DFT results

Formula; Symmetry; Case; Theory; Remark; Result
tetragonal AlCu; P4/mmm; -; r²SCAN; without LO-TO splitting; highest-frequency Γ mode without LO–TO splitting 270 cm⁻¹
trigonal Sn3Si3C4Ge2; P3m1; -0.5% uniaxial strain along [1-100]; rev-vdW-DF2; -; strain averaged over the two transverse directions 0.135 %
tetragonal Li2TaVO6; P4/m; -; PET-OMAD-S (machine-learned potential); -; average volume per atom 10.4 Å3/atom
trigonal HfSiGe2; P3m1; -; PET-OMat-S (machine-learned potential); -; lowest zone-center optical phonon frequency (negative if imaginary) 10.59 cm⁻¹
hexagonal La2O2S; P-3m1; +1.2% uniaxial strain along [0001]; HSE06@PBE; -; theoretical minimum vertical band gap 4.761 eV
orthorhombic Ge3SiO8; Cmmm; +1.5% biaxial strain in the (100) plane, other dimensions held; GGA-PBE; -; theoretical Eg 1.46 eV
orthorhombic Ti4Si3C; Fmmm; -; GGA-PBEsol; -; formation energy -0.21 eV/atom
monoclinic SnSiO4; C2; +3% biaxial strain in the (100) plane; GGA-PBE; -; "strain energy per atom 5.084 meV/atom; average in-plane normal stress (+ tensile, − compressive) 1.758 GPa"